SnSi<sub>2</sub>O<sub>6</sub> (C2, #5) / PBE / mean electron mass: 0.61 m_e
Se (P3221) / vdW-DF-C09 / mean electron mass: 0.41 m_e
sulvanite Cu<sub>3</sub>NbS<sub>4</sub> (P-43m, #215) / LDA (VWN) / mean electron mass: 1.18 m_e
CsBaBr3 (Pnma) / r2SCAN / mean electron mass: 0.38 m_e
ScAlIn<sub>2</sub>O<sub>6</sub> (R3, #146), -4.5% uniaxial strain along [0001], other dimensions held / PBEsol / mean electron mass: 0.33 m_e
In4Te2SeS (P3m1), +0.75% biaxial strain in the (0001) plane / r2SCAN / mean electron mass: 0.09 m_e
SrAl<sub>2</sub>HfO<sub>6</sub> (R32, #155), at 8 GPa / rVV10 / mean electron mass: 0.70 m_e
SrBaZr<sub>2</sub>O<sub>6</sub> (P4/mmm, #123) / r2SCAN / mean electron mass: 0.51 m_e
Pb<sub>2</sub>STe (Pmm2, #25), -3% biaxial strain in the (100) plane / r2SCAN / mean electron mass: 0.21 m_e
SnGeSi<sub>2</sub>O<sub>8</sub> (C2, #5) / LDA (remark: doubtful: it relaxed to a cell whose proportions differ from the given one's by over 8%) / mean electron mass: 0.52 m_e
alpha-Li<sub>2</sub>O, at 4.5 GPa / PBE / mean electron mass: 0.52 m_e
Al<sub>4</sub>AsSb<sub>3</sub> (I-42m, #121), -1.2% biaxial strain in the (001) plane / SCAN / mean electron mass: 0.32 m_e